First-principles data

WCo2Rh in Cmcm | r²SCAN | net spin moment: 0.00 μB/atom
Th₂Co₂In in P4/mbm, no. 127 | PBEsol | net spin moment: 0.00 μB/atom
Nb₃SiC in Cmcm, no. 63 | r²SCAN | net spin moment: 0.00 μB/atom
La₂Os in Pnma, no. 62 | r²SCAN | net spin moment: 0.00 μB/atom
Ag₅Ga₆O₁₂ in P3̄m1, no. 164 | r²SCAN | net spin moment: 0.00 μB/atom
K₃Na₃Bi₇Te₁₄ in R3̄, no. 148 | r2SCAN+rVV10 | net spin moment: 0.00 μB/atom
Si₃SbAs₃ in C2/m, no. 12 | r2SCAN+D4 | net spin moment: 0.00 μB/atom
Gd₈AuGa₇O₂₄ in P1̄, no. 2 | r²SCAN (remark: the magnetic order is undecided) | net spin moment: 0.00 μB/atom
NaS₂ in P2/c, no. 13 | r2SCAN+rVV10 | net spin moment: 0.00 μB/atom
BaLa₅Sb₆ in C2/m, no. 12 | r²SCAN | net spin moment: 0.00 μB/atom
KGaSe₂ in I4/mcm, no. 140 | HSE06 | net spin moment: 0.00 μB/atom
SmTc₂Si₂ in I4/mmm, no. 139 | r²SCAN (remark: 4f moments left out; the magnetic order is undecided) | net spin moment: 0.21 μB/atom
Mg₃Sc(AsO₄)(SO₄)₃ in P4̄m2, no. 115 | r²SCAN | net spin moment: 0.00 μB/atom
Lu₂CuO₄ in I4/mmm, no. 139 | r2SCAN+U | net spin moment: 0.00 μB/atom
Cs2Hf4Zr2C3O6 in P21/c | r²SCAN | net spin moment: 0.00 μB/atom
Sr₈O in Fm3̄m, no. 225 | r²SCAN | net spin moment: 0.00 μB/atom